DFT results

Formula  Symmetry  Case  Method  Remark  Result
CoPtNi3(11-20) surface  R3m  3.9 Å slab  DFT-PBEsol  -  surface energy σ 2.46 J/m^2
Li2AlGaTeSe3  P1  -  MS1  doubtful: it includes the strain energy of another functional's geometry  formation energy from the elements -0.99 eV/atom
La2FeIr3P4  P-4m2  -  optB88-vdW  -  density of states N(E) averaged over approximately E_F ± 0.4 eV 0.532 states/eV per atom
Ta4W4Mo3(110) surface  C2/m  8.9 Å slab  EAM (force field)  -  surface energy σ 2.50 J/m^2
Ca2Nb2O7(110) surface  C2/m  5.5 Å slab  DFT-HSE06  -  EA 2.34 eV
Nb4NiAs  P4/mcc  Ti substituting for Nb, 1 in 16  DFT-r2SCAN  -  substitution energy -0.32 eV
Mg2SeTe  R-3m  (10-10) surface, 10.4 Å film  DFT-HSE06  -  EA 3.68 eV
Pd2Cu7(11-20) surface  P-31m  6.8 Å slab  DFT-PBEsol  -  density of states N(E) averaged over approximately E_F ± 0.2 eV 0.416 states/eV per atom
Sc4GaN5(010) surface  Immm  4.5 Å slab  DFT-PBEsol  -  calculated lowest direct bandgap 0.890 eV
CoPt3  Pm-3m  Au(Pt) center, 1 of 24 replaced  r²SCAN+rVV10  doubtful: it includes the strain energy of another functional's geometry  substitution energy 0.62 eV
Zr6B3N2  C2/m  -  revTPSS  -  density of states N(E) averaged over approximately E_F ± 0.4 eV 0.446 states/eV per atom
Tl2PdHgCl6  C2/m  -  DFT-PBEsol  doubtful  harmonic mean of the directional hole effective masses 1.320 mₑ
Hg5ZnS3Se3  P3m1  Cl substituting for S (site 3 of 3), 1 in 9  mBEEF  doubtful: it includes the strain energy of another functional's geometry  substitution energy -0.42 eV
AlB2P2As  C2  -  DFT-HSE06  -  calculated largest gap near E_F 1.270 eV; calculated energy of the lowest unoccupied state relative to the highest occupied state 1.270 eV
Au2HgSiSTe2Se  Cm  -  sX-LDA  -  calculated band gap E_g 0.75 eV
Rh7Sn  Fm-3m  Pb substituting for Sn, 1 in 4  DFT-r2SCAN  -  cell parameter a 7.734 Å; average nearest-neighbor distance at the 12-coordinate dopant site 2.763 Å; volume change per atom 0.611 %
Fe5GaSn2  Cmmm  -  DFT-r2SCAN  -  net magnetic moment μ 1.50 μ_B/atom
Rb2Cd2OSe2(010) surface  C2/m  4.3 Å slab  r²SCAN+D4  -  EA 1.27 eV
Hf2VSnSe8  P2/m  -  HSE06+D3(BJ)  not the ground state  max. atomic spin moment m_s 1.149 Bohr magnetons
CoNi2CuAl4  P4mm  Va(Cu)[0] center, 32 atoms/cell  DFT-r2SCAN  doubtful  net spin magnetization integrated over the cell 2.553 Bohr magnetons
akimotoite (MgSiO3)  -  Sn(Si) center, 1 of 14 replaced  DFT-PBEsol  doubtful: the cell isn't fully relaxed  substitution energy 4.31 eV
AuCu  Pmma  Cd(Au) center, 1 of 16 replaced  DFT-PBEsol  -  density of states N(E) averaged over approximately E_F ± 0.4 eV 0.294 states/eV per atom
MgBi2F12  P-1  -  PET-MAD-S 1.6+D3(BJ) (machine-learned potential)  without LO-TO splitting  highest-frequency Γ mode without LO–TO splitting 604 cm⁻¹
SnCoGe  F-43m  -  DFT-r2SCAN  -  cell parameter a 5.891 Å